With PET-OMAD-S (machine-learned potential), we obtain for a neutral N interstitial in BaMg4In8 (space group C2/m) (26-atom cell, from the pure elements) (remark: doubtful) a formation energy E_f of 0.23 eV.
With GGA-PBEsol, we obtain for tetragonal Rh2PdZn3 (101) (space group P4/mmm) (d_slab = 11.3 Å) a surface energy per unit area of 2.13 J/m².
With HSE, we obtain for Sc substituting for La in Sr2LaTaO6 (space group P21/c) (1 in 4) a calculated largest eigenvalue gap in the neighborhood of the Fermi level of 5.082 eV and a calculated energy gap between occupied and unoccupied states of 5.082 eV.
Calculations on the neutral molybdenum vacancy in orthorhombic TaW2Mo (space group Imm2) (relative to the pure elements, supercell of 36 atoms) with r²SCAN yield a formation energy E_f of 4.44 eV.
With LDA, we obtain for monoclinic Ir2Rh3Pt2 (space group C2/m) an atomic volume of 13.8 Å3/atom.
With GGA-PBEsol, we obtain for cubic Ga4PBi3 (space group P-43m) an isotropic Poisson ratio (VRH) of 0.296, a longitudinal sound velocity v_l (polycrystalline) of 3.401 km/s, a S-wave velocity of the polycrystalline material of 1.832 km/s and a θ_D from the mean sound velocity of 199.6 K.
Calculations on the neutral oxygen vacancy (site 2 of 3) in a sheet of arsenic trioxide (As2O3) (20-site supercell, μ_O at the O-rich limit) with r²SCAN yield a formation energy E_f of 3.03 eV.
Calculations on a neutral Sn-on-Mg antisite (site 3 of 5) in Mg12InSn3 (space group P4/mmm) (32-atom cell, from the pure elements) with HSE (remark: doubtful: it includes the strain energy of another functional's geometry) yield a formation energy E_f of 0.32 eV.